[r2SCAN meta-GGA] Cl on the Ni site at the (111) twin boundary in MnP-type NiSi, one impurity atom per 1.14 nm² (remark: not checked against measurements): segregation energy at the most stable site, relative to a substitutional site in bulk NiSi (negative = favorable segregation) = -1.81 eV
[r²SCAN+rVV10] Si substituting for Ni at the coincidence interface of Pnma NiSi(010) with two sheets of graphene, substituting for Ni 1.9 Å from the interface plane, one antisite atom per 1.13 nm², matched at 4:21 surface cells, rotated by 12.6°, graphene strained by 2.4% and 1% (remark: not checked against measurements; an idealized interface, with no sites tried inside the graphene): segregation energy from substitutional solution in the NiSi bulk (negative when the solute is bound) = -1.94 eV